Simulation summary

Within HISS, Ba4GeP in P4/mmm (+5.4% shear strain between [110] and [001]) is found to have a calculated band gap of 0.00 eV. Mg3Nb2O8 (magnesium niobium oxide) in C2/m was studied in HISS, where its calculated band gap equals 6.93 eV. ordered Mg0.5Cd0.25Zn0.25O in I-42m (+0.8% equibiaxial strain in (001)) was studied in AM05, where its calculated band gap equals 1.46 eV. Within DFT (r2SCAN), Ba3FeBi2O9 (barium iron bismuth oxide) in P-3m1 is found to have a calculated band gap of 0.00 eV. Ba6SeSTe4 in C2/m was studied in hybrid DFT (HSE06), where its calculated band gap equals 2.36 eV. Within hybrid DFT (HSE06), Hf4O (hafnium oxide) in Pm-3m is found to have a calculated band gap of 0.00 eV. intermetallic Ir2PdGa3 in P4/mmm (shear strain of +1.5% between the [100] and [001] directions) was studied in v2-sregTM, where its calculated band gap equals 0.00 eV. orthorhombic dicadmium stannate (-2.4% equibiaxial strain in (100)) was studied in GW (G0W0 from r2SCAN), where its calculated band gap equals 1.87 eV. NaCuSe in P63/mmc was studied in HSE12, where its calculated band gap equals 1.50 eV. InAl2P3 (indium aluminum phosphide) in I-4m2 (cell parameters taken from InAl2As3) was studied in DFT (LDA), where its calculated band gap equals 1.36 eV. alpha-molybdenum(IV) telluride (+1% strain along [11-20], no Poisson relaxation) was studied in M08-HX, where its calculated band gap equals 2.97 eV. Experimentally, unstrained MoTe2 (P63/mmc) has a band gap of 1.0 eV (single crystal, resistivity versus temperature). Ti2Rh2Co3Ni in Fmmm was studied in hybrid DFT (HSE06), where its calculated band gap equals 0.00 eV.